[B2GP-PLYP-D3(BJ)//ωB97X-D3(BJ)] gaseous Mn(OAc)2, name: bis(acetato)manganese (remark: not checked against measurements; spin-contaminated): IE_v = 9.93 eV
[ωB97M-V//ωB97X-D3(BJ)] gaseous InMe2(dmae), name: (2-dimethylaminoethoxo)dimethylindium (remark: not checked against measurements): IE_v = 8.25 eV, adiabatic ionization energy = 7.79 eV